r²SCAN run on BeP2 [P21/c], at 300 K finished: ω at 50% κ_ph accumulation = 92 1/cm, ω at 90% κ_ph accumulation = 175 1/cm
r²SCAN run on K5La4Si4O16F [I-4], temp. 600 K finished: cubic force at classical thermal amplitudes (% of harmonic) = 22, four-phonon percentage of the total scattering rate of heat-carrying phonons = 14, percentage of κ_lat carried by phonon coherences = 45
HSE06 with spin–orbit coupling run on BaAg2SnSe3S [P1], electrons finished: Seebeck coefficient (1e+18 cm⁻³ doping, 600 K) = -424 μV/K, Seebeck coefficient (1e+19 cm⁻³ doping, 600 K) = -233 μV/K, Seebeck coefficient (1e+20 cm⁻³ doping, 600 K) = -91 μV/K
r2SCAN+U+rVV10 and HSE06 run on VMoO5 [Cm] finished: stiffness coefficient c44 = 43.8 GPa, stiffness coefficient c55 = 53.9 GPa, stiffness coefficient c66 = 32.7 GPa, stiffness coefficient c15 = -6.3 GPa, stiffness coefficient c25 = 11.1 GPa, stiffness coefficient c35 = 0.6 GPa
r²SCAN run on YAuSn [P63mc] finished: temperature coefficient of resistance (TCR) at 300 K = 0.35 % per K, specific electrical resistance at 77 K = 9.9 μΩ·cm, resistivity of a 8 nm nanowire along the most favorable of the three axes at 300 K = 150 μΩ·cm, current-weighted electron mean free path at 300 K = 48 nm, Drude scattering time τ at 300 K = 42 fs, carrier thermal conductivity at 300 K according to the Wiedemann–Franz law = 15 W/(m K)
r2SCAN+rVV10 run on Ga2AlSb3 [I-4m2], at 300 K finished: cubic force at classical thermal amplitudes (% of harmonic) = 17, four-phonon percentage of the total scattering rate of heat-carrying phonons = 23, percentage of κ_lat carried by phonon coherences = 0.00
r2SCAN with spin–orbit coupling run on barium zinc sulfide Ba2ZnS3 [Pnma], holes finished: Seebeck coefficient (1e+18 cm⁻³ doping, 600 K) = 657 μV/K, Seebeck coefficient (1e+19 cm⁻³ doping, 600 K) = 459 μV/K, Seebeck coefficient (1e+20 cm⁻³ doping, 600 K) = 267 μV/K, Seebeck coefficient (1e+21 cm⁻³ doping, 600 K) = 99 μV/K
r2SCAN+rVV10 run on Ga2Te2S [Cc], temp. 600 K finished: κ_ph = 1.9 W/(m K), lattice thermal conductivity without isotope scattering = 1.9 W/(m K), lattice contribution to the thermal conductivity with 100 nm grains = 1.3 W/(m K), lattice thermal diffusivity (D_lat) = 1.3 mm²/s, constant-volume heat capacity = 1.43 MJ/(m³ K), heat-capacity-weighted relative anharmonic linewidth (% of phonon frequency) = 3.2